Computed values

ScCuSe2 (P4/mmm)
functional: DFT (PBEsol)
directionally averaged resistivity–mean free path product: 20.45 10⁻¹⁶ Ω m²
ρ0λ within the basal plane: 20.05 10⁻¹⁶ Ω m²
ρ × λ parallel to the c axis: 21.30 10⁻¹⁶ Ω m²
Poisson's ratio νH in the Hill approximation: 0.341
longitudinal wave speed cL in a polycrystal: 4.740 km s⁻¹
aggregate shear-wave velocity VS: 2.328 km s⁻¹

La4N2Te3 (C2/c), cell parameters taken from La4N2Se3
functional: HSE06 hybrid DFT
remark: without LO-TO splitting
highest Γ-point phonon frequency: 543 cm⁻¹